Zr3ScO [Pm-3m], Sc-site Ti (TiSc), 1 in 8 by r2SCAN-L (remark: doubtful: it includes the strain energy of another functional's geometry) => substitutional energy 0.0 eV
chalcopyrite AgAlS2 [I-42d], Pb substituting for Ag, 1 in 8 by PBEsol => substitutional energy 1.8 eV